Calculated properties

| crystal | system | theory | remark | Arrhenius parameter E_a of molecular desorption at 250 °C [eV] | log10 k_des (k_des in s⁻¹) for desorption of the intact molecule at 150 °C | log10 k_des (k_des in s⁻¹) for desorption of the intact molecule at 250 °C | log10 k_des (k_des in s⁻¹) for desorption of the intact molecule at 350 °C | log10 k_des (k_des in s⁻¹) for desorption of the intact molecule at 450 °C |
|---|---|---|---|---|---|---|---|---|
| amorphous SiO2 with 4.1 OH per nm² | trimethoxy(propyl)silane adsorbed, 1.45 nm² cell | transition-state theory on optB88-vdW//r2SCAN+rVV10 | not checked against measurements; one patch of a glass that a learned potential made; the slab has a lower form | 1.59 | 1.5 | 5.2 | 7.6 | 9.4 |